•Si≡O3 defect near the SiO2/Si(110) interface, 4.3 Å into the amorphous SiO2 from interface 2, total charge 0, reaction: Si• + H2O → Si-OH + H; r2SCAN+rVV10 (remark: one path at one site in one model; an end point may not be fully relaxed; the climb out of an intermediate well exceeds this barrier; more than one step, with one saddle converged; not checked against measurements); forward reaction barrier 0.13 eV
Si₂Ge-back-bonded Ge dangling bond near the interface of SiO2 with strain-free Si0.5Ge0.5(001), 0.5 Å into the Si0.5Ge0.5 from interface 2, total charge 0, reaction: Ge-H + HCl → Ge-Cl + H2; r2SCAN+rVV10 (remark: one path at one site in one model; the start differs between HSE06 and r2SCAN; not checked against measurements); forward reaction barrier 0.63 eV; reaction energy, ΔE -0.48 eV
an N dangling bond (backed by three Ga) near the interface of HfO2 on GaN(0001), 1.1 Å into the GaN from interface 2, the N face, (000-1), of GaN against HfO2, total charge +1, reaction: N-H + H on an anion → bare N + H2; HSE06 (remark: one path at one site in one model; the bonds that change differ from those named; may include a change elsewhere in the stack; more than one step, with one saddle converged; a lower spin state wasn't relaxed; not checked against measurements); forward reaction barrier 5.63 eV
dangling bond on an In atom bonded to two P and one O, close to the interface of In-terminated InP(001) with Al2O3, 0.4 Å into the InP from interface 2, the lower cation-terminated (001) face of InP against Al2O3, total charge 0, reaction: In-H + H′2 → In-H′ + HH′; RPBE (remark: one path at one site in one model; not checked against measurements); forward reaction barrier 0.64 eV
SiO2 on pseudomorphic Si0.75Ge0.25(001) with the in-plane lattice constant of Si, Si dangling bond (backed by two Si and one Ge, a model of the Pb1 centre) near the interface, 1.0 Å into the Si0.75Ge0.25 from interface 1, total charge 0, reaction: Si-H → bare Si + H on a nearby anion; HSE06 (remark: one path at one site in one model; this method missed its lab check); forward reaction barrier 2.69 eV; reverse activation energy 0.27 eV; reaction energy, ΔE 2.41 eV
regular Si–O bond near the SiO2/GaN(1-100) interface, 1.3 Å into the amorphous SiO2 from interface 1, total charge 0, reaction: among the atoms of Si-O + a free H atom, a step that forms O-H; HISS (remark: one path at one site in one model; a more direct path may be much lower; not checked against measurements); forward reaction barrier 1.39 eV
V_O near the Si4O5N2/Si(001) interface, 0.8 Å into the amorphous Si4O5N2 from interface 1, total charge 0, reaction: among the atoms of Si-Si + HF, a step that breaks F-H and forms Si-F and Si-H; RPBE (remark: one path at one site in one model; a more direct path may be much lower; an end point may not be fully relaxed; may include a change elsewhere in the stack; the climb out of an intermediate well exceeds this barrier; more than one step, with one saddle converged; not checked against measurements); forward reaction barrier 0.13 eV
O vacancy near the interface between monoclinic HfO2(001) and amorphous SiO2, HfO2 on top, 0.6 Å into the amorphous SiO2 from interface 2, total charge +1, reaction: H in the O vacancy → the vacancy + H on a nearby anion; r²SCAN (remark: one path at one site in one model; not checked against measurements); forward reaction barrier 2.65 eV